Simulation summary

hydrogen loss from adsorbed Si3H8 (Si3H8* → SiH3SiHSiH3* + H*) on the Si-terminated C54-TiSi2(111) slab carrying 3.7 preadsorbed N(CH3)2/nm² (simulation cell of 1.36 nm² in the surface plane) was studied in harmonic transition-state theory on rev-vdW-DF2 (remark: this method missed its lab check on clean surfaces' barriers; the surface itself rearranges; the layer rearranges into a higher form than its reference, and a lower one may exist), where its 300 °C reverse rate constant per site at unit coverages, log10(k/s⁻¹) equals 7.3.
Within rev-vdW-DF2, Si2H6 adsorbed on Si-terminated TaSi2(10-12) precovered with 9.2 Cl per nm² (1.53 nm² cell) (remark: the surface itself rearranges; the layer rearranges into a lower form than its reference; it may split as it lands; may include a further rebuilding of the surface; the layer is metastable) is found to have a Bader charge on the adsorbate (net) of 0.01 e, a ΔΦ (after minus before adsorption) of 0.05 eV and a largest harmonic frequency of the adsorbed species of 2175 cm⁻¹.
the dissociation of adsorbed SiH3N(CH3)2 into adsorbed SiH2N(CH3)2 and H on Ni/Si-terminated NiSi(111) with 7.8 preadsorbed Ni atoms per nm² (simulation cell of 1.16 nm² in the surface plane) was studied in rev-vdW-DF2, where its Si-H bond length in the transition state (breaking bond) equals 1.89 Å, its ν_imag of the transition state (magnitude, slab frozen) equals 360 cm⁻¹, its Q_ads^TS (Bader, net) equals 0.04 e and its ZPE correction to the forward barrier equals -0.04 eV.
A Ga atom (with a share of the trapped electrons; neighbours O at 1.88, 1.89, 2.12 and 2.14 Å; nearest metal In at 2.71 Å; 1.95 Å from the defect) at an O vacancy (charge 0; the missing O was bonded to 2 In and 2 Ga; nearest metals In at 1.9 Å, Ga at 1.9 Å, Ga at 2.4 Å, In at 2.4 Å and In at 3.6 Å) in amorphous 2:3:1 indium-gallium-zinc oxide was studied in LAK ΔSCF on r2SCAN geometries (remark: not checked against measurements; a learned potential made the glass), where its Ga 2p core-level binding energy shift relative to the Ga average in the defect-free film equals -0.30 eV.
Within r2SCAN on HSE06 geometries, lead on the aluminum site in α-aluminum oxide (charge 0, spin 1/2, about C3 symmetry, nucleus: Al with 6 O at 1.88 to 1.96 Å, 2.96 Å from the atom with the most spin) is found to have an e²qQ/h of ²⁷Al of 1.94 MHz and a spin density integrated over the atom's Voronoi cell of -0.001 electrons.
Within TASK on r2SCAN geometries, niobium-doped rutile GeO2 (P42/mnm), 2.08% Ge-site substitution, 7.5×10²⁰ cm⁻³ (non-SOC calculation, ordered array of neutral impurities, host at its undoped r2SCAN lattice constants) (remark: not checked against measurements; one dopant per cell can't show mixed charge states) is found to have a number of free carriers per dopant atom in the host bands of 0.00.
An O atom (bonded to 2 In, 1 Ga and 1 Zn; 2.79 Å from the defect) at an O vacancy (charge +2; the missing O was bonded to 1 In and 2 Zn; nearest metals Zn at 2.0 Å, In at 2.2 Å, Zn at 2.4 Å, Ga at 2.7 Å and Ga at 2.7 Å) in amorphous InGaZnO4 (a-InGaZnO4) was studied in DFT (r2SCAN) (remark: such values missed their lab check; a learned potential made the glass), where its ¹⁷O NMR quadrupolar coupling parameter C_Q equals -1.65 MHz and its asymmetry parameter η of the electric field gradient tensor equals 0.69.
the reaction Ni(CH3CH(CH2)CH3)Cl* → NiCl* + CH3CH(CH2)CH3* on Al-terminated NiAl(100) was studied in RPBE//rev-vdW-DF2 (remark: this method puts whole depositions too far uphill), where its reaction energy with each species adsorbed separately equals -0.38 eV.
INT3 for the aqueous F⁻ cleavage of the Si-O bond in the SiF3-OSiH3 cluster model of SiO2 (2 further explicit waters, etchant at 1 mol/L, associative path; at this point: adduct) was studied in B3LYP-D4/C-PCM, where its Si–O distance to the leaving group equals 1.994 Å.
missing O atom near the interface of amorphous ZrO2 with amorphous SiO2 (z = 1.3 Å into a-ZrO2 (z = 0 at interface 2), bonding neighbors: 3 Zr) was studied in HISS (remark: one site in one model; the glass itself may hold the carrier; the defect moves or rebonds away from this site; a nearby site is lower; a lower state of another sort isn't counted; a lower structure may be missing; the same calculation in HSE06 missed its lab check), where its +2/0 trap level above the valence band edge of amorphous ZrO2 equals 5.26 eV.
Within DFT-PBEsol, polar Pca2₁ Hf0.5Zr0.5O2 with cation-site fractions of 12.5% Sc and 6.25% Mo (0 GPa, one Hf13Zr13Sc4Mo2O64 quasirandom supercell, spatially uniform +P to −P switching, tetragonal pathway) (remark: the same calculation in r2SCAN+rVV10 missed its lab check; real films switch at far lower fields) is found to have an intrinsic coercive field for forward switching, from the steepest slope of the energy path of 10.8 MV/cm and an intrinsic E_c from the steepest slope of the path (backward) of 8.6 MV/cm.
Within DD-PBE0 on HSE06 geometries, a pair made of lithium on the aluminum site and zinc on the aluminum site in 2H-aluminum nitride (charge -1, spin 1, about Cs symmetry, nucleus: Al with 4 N at 1.87 to 1.91 Å, 1.91 Å from the atom with the most spin) (remark: the isotropic part lacks core polarization) is found to have a ²⁷Al isotropic hyperfine coupling constant of -12.2 MHz and a ²⁷Al dipolar hyperfine coupling b (A_∥ = a_iso + 2b) of 0.66 MHz.
Within hybrid DFT (HSE06), selenium on the fluorine site in rhombohedral yttrium oxyfluoride (remark: the host's gap may be too narrow; not checked against measurements) is found to have an E(+/-) - E_VBM of 2.63 eV and an E_CBM - E(+/-) of 4.01 eV.
Within one-shot HSE06 on r2SCAN+rVV10 orbitals and geometries, a free-standing (101)-oriented anatase TiO2 film (I41/amd, 6 cation layers thick) (2×1 cell, bare, Al–F codoped (1 Al for Ti, 1 F for O) per 39 Å² cell, dopants in the second cation layer) (remark: not checked against measurements; the k-mesh can miss a band edge) is found to have an ionization energy (IE) on the side nearer the dopant atoms of 8.44 eV and an IP (far surface) of 8.38 eV.
A Zn atom (bonded to 5 O; 3.45 Å from the defect) at an O vacancy (charge +2; the missing O was bonded to 2 In and 1 Zn; nearest metals Zn at 2.3 Å, In at 2.3 Å, In at 2.8 Å, In at 3.1 Å and In at 3.2 Å) in amorphous 2:1:3 indium-gallium-zinc oxide was studied in DFT (r2SCAN) (remark: such values missed their lab check; a learned potential made the glass), where its C_Q (e²qQ/h) of ⁶⁷Zn equals -8.5 MHz and its asymmetry parameter η of the electric field gradient tensor equals 0.53.
Within DFT-PBEsol, polar orthorhombic (Pca21) HfO2 with Gd on 6.25% of the cation sites and compensating vacancies on 1.56% of the O sites ((001) film at +1% biaxial strain, one quasi-random Hf30Gd2O63 cell, uniform polarization reversal with oxygen crossing the cation planes, through Pbcm) (remark: not checked against measurements) is found to have a ferroelectric switching barrier of 163.9 meV per formula unit, an energy of the polarization-reversed state with respect to the starting state, for a fixed dopant arrangement of 3.7 meV per formula unit and a P_s along c (ΔP/2) of 67.8 μC cm⁻².
the oxidative addition reaction W(CO)5 + HBr → WHBr(CO)5 in the gas phase was studied in ωB97X-D3(BJ) (remark: the path may end in a higher isomer of the product), where its ΔS_rxn at 298 K and 1 bar equals -137.1 J/(mol K) and its ZPE contribution to the enthalpy of reaction equals 6.1 kJ mol⁻¹.
Within PBEsol ΔSCF on r2SCAN+rVV10 geometries, an O atom (bonded to Mo, and to 3 Mo of the surface) of intact adsorbed MoOCl4 on Mo(110) with one threefold-site O atom per two top-layer Mo atoms (2×1 periodicity) (coverage 0.89 × 10¹⁴ cm⁻²) (remark: not checked against measurements; partly dissociated, with a bond stretched by over 18%; at best metastable, as a reacted form is lower) is found to have a BE(O 1s) + Φ(adsorbate-free surface) − BE(O 1s, O bonded to Mo in MoOCl4 gas) of -2.96 eV.
A W atom (in F4W; bonded to 4 F, and to 2 O of the surface) of the adsorbed product of the step WF5* → WF4* + F* (earlier: WF6 dissociates at its bond to F) on clean monoclinic ZrO2(-111) surface (coverage 0.75 × 10¹⁴ cm⁻²) was studied in r2SCAN on r2SCAN+rVV10 geometries (remark: the product may have lower forms), where its initial-state Bader charge of W (no core hole) equals 3.15 e.
The reaction Sr-O + NH3 → Sr-NH2 + H-O of one molecule with one Sr-O bond in non-crystalline SrTiO3 (for cleavage of one typical Sr–O bond of length 2.5 Å, Sr center bound to 8 O, departing O bound to 1 Ti and 3 Sr, angles at O of 94°, 106° and 114° to the bond) was studied in transition-state theory on r2SCAN+rVV10 (remark: not checked against measurements; a learned potential made the glass; other bonds change too; no tunnelling or back reaction), where its log₁₀(k_0/s⁻¹) at 25 °C, with the zero-point term absorbed into the prefactor k_0 equals 14.6, its log₁₀(k_0/s⁻¹) at 400 °C, with the zero-point term absorbed into the prefactor k_0 equals 14.1 and its log₁₀(k_0/s⁻¹) at 900 °C, with the zero-point term absorbed into the prefactor k_0 equals 14.0.
Within ωB97X-D3(BJ), the transition state of the gas-phase ligand exchange V(N(CH3)2)4 + Si2H6 → VH(N(CH3)2)3 + CH3N(CH3)SiH2SiH3 (on the doublet potential energy surface) is found to have a distance between the Si and N atoms of the bond being made of 1.93 Å and a Mayer bond order of the forming Si-N bond of 0.62.
Within r2SCAN-D4//ωB97X-D3(BJ), the gas-phase dissociative electron attachment e⁻ + TeMe(NiPr2) → Te(NiPr2)⁻ + CH3 (remark: not checked against measurements) is found to have a thermochemical reaction threshold ΔE(0 K) of 0.38 eV.
Within hybrid DFT (HSE06), a pair made of arsenic on the silicon site and carbon on the oxygen site in alpha-quartz silica (charge-state-specific ground-state geometry) (remark: the supercell may bias an open shell's anisotropy; not checked against measurements) is found to have an ε(0/-1) − E_VBM at ΔV/V = -1.5% (hydrostatic) of 5.220 eV, an ε(0/-1) − E_VBM at ΔV/V = +1.5% (hydrostatic) of 5.170 eV, a thermodynamic transition level ε(0/-1) relative to the valence band maximum under -2% biaxial strain in the (001) plane of 5.282 eV, a thermodynamic transition level ε(0/-1) relative to the valence band maximum under +2% biaxial strain in the (001) plane of 5.089 eV, an ε(0/-1) − E_VBM for the lowest-energy orientation under [100] uniaxial stress at -1% strain of 5.212 eV and an ε(0/-1) − E_VBM for the lowest-energy orientation under [100] uniaxial stress at +1% strain of 5.159 eV.
Within harmonic transition-state theory on r2SCAN+rVV10//rev-vdW-DF2, the reaction AlH3(N(CH3)3)* → AlH2(N(CH3)3)* + H* on Al-terminated Al3Ti(110) precovered with 7.1 Br per nm² (simulation cell of 1.4 nm² in the surface plane) (remark: the same calculation in rev-vdW-DF2 missed its lab check on clean surfaces' barriers; the layer has a lower arrangement that the search missed; the surface itself rearranges; the layer rearranges into a higher form than its reference, and a lower one may exist; the search may have missed a lower arrangement of the layer; may include a further rebuilding of the surface; may be too fast, as any rise to the separated fragments isn't counted) is found to have a log10 γ (reaction probability per gas-phase collision with the surface, no blocking by the layer, 300 °C) of 0.0.
Within binary-encounter-Bethe (BEB) theory on G0W0 levels//ωB97X-D3(BJ), gaseous MoO2Cl2(OMe2) (name: dichloro(dimethyl ether)dioxomolybdenum) (remark: not checked against measurements) is found to have a total electron ionization cross section at 100 eV of 21.2 Å², a total electron ionization cross section at 200 eV of 17.4 Å², a total electron ionization cross section at 500 eV of 10.4 Å² and a total electron ionization cross section at 1000 eV of 6.38 Å².
oxygen-vacancy–chlorine complex near the interface of an amorphous HfO2 film on amorphous SiO2 (depth in a-HfO2 = 1.2 Å, relative to interface 1) was studied in DFT (r2SCAN) (remark: one site in one model; shallow levels aren't counted; includes a wider rearrangement of the stack), where its energetically favored charge state with the Fermi level at the top of the valence band of amorphous HfO2 equals 1 e and its equilibrium defect charge in the n-type limit, E_F = E_C of amorphous HfO2 equals -1 e.
the gas-phase proton-transfer reaction HfF3I + HI → HfF2I2 + HF was studied in transition-state theory with Eckart tunneling on ωB97M-V//ωB97X-D3(BJ) (remark: this method missed its lab check on rates), where its log₁₀ reaction probability per collision (100 °C, high-pressure limit) equals -9.0, its log₁₀ reaction probability per collision (200 °C, high-pressure limit) equals -7.9, its log₁₀ reaction probability per collision (300 °C, high-pressure limit) equals -7.1 and its log₁₀ reaction probability per collision (400 °C, high-pressure limit) equals -6.6.
A pair made of carbon on the oxygen site and zirconium on the hafnium site in m-hafnia (charge +1, spin 1/2, on the O site with 3 Hf at a mean 2.08 Å, about C1 symmetry, nucleus: C with 1 O at 1.45 Å, 1 Zr at 2.14 Å and 1 Hf at 2.21 Å, part of the defect and with the most spin) was studied in hybrid DFT (HSE06), where its smallest-magnitude principal component of the carbon-13 HFC tensor equals 25.4 MHz, its principal ¹³C hyperfine coupling constant of intermediate magnitude equals 33.2 MHz, its ¹³C hyperfine principal value A_zz (largest in magnitude) equals 220 MHz and its core-polarization correction to the ¹³C Fermi-contact hyperfine coupling equals -72.2 MHz.
Vacancy-mediated calcium diffusion in dimolybdenum carbide (Mo2C) in Pbcn, orthorhombic (Mo-site substitution plus Mo vacancy, a < c < b cell convention) was studied in RPBE on r2SCAN geometries (remark: not checked against measurements), where its vacancy–solute binding energy, positive for attraction equals 1.19 eV.
One impact of a neutral 25 eV Ar atom on TiN(111), with a full layer of NH in the places of the next N (incident along the normal, on a line that passes 1.44 Å from H 1.0 Å above the top and 1.54 Å from H 1.0 Å above the top, slab at 0 K) was studied in r2SCAN molecular dynamics (remark: not checked against measurements; one trajectory, not a mean), where its outgoing kinetic energy of the scattered argon projectile equals 3.77 eV, its E_out/E_in for reflected Ar equals 15.1 %, its angle between the outgoing direction of the reflected Ar and the surface normal equals 10 degrees and its angle through which the reflected Ar projectile is deflected from its original direction equals 170 degrees.
Within r2SCAN+rVV10, a free-standing (111) film of 4 cation layers cut from polar orthorhombic (Pca21) Hf0.5Zr0.5O2 (polar axis c, Hf and Zr in alternate planes, with 4 H2O taken up on each face and 1 × (H⁺ taken off on the positive face and H⁺ added on the negative face) per 45 Å² cell) (remark: not checked against measurements) is found to have a surface stress component perpendicular to the 7.14 Å axis (positive in tension) of 0.73 N/m.
Within ωB97M-V//ωB97X-D3(BJ), the gas-phase proton-transfer reaction SiF2(OH)2 + H2O → SiF(OH)3 + HF is found to have an Eckart tunnelling factor κ at 100 °C for the highest TS of 1.2, an Eckart tunnelling factor κ at 200 °C for the highest TS of 1.1, an Eckart tunnelling factor κ at 300 °C for the highest TS of 1.1 and an Eckart tunnelling factor κ at 400 °C for the highest TS of 1.1.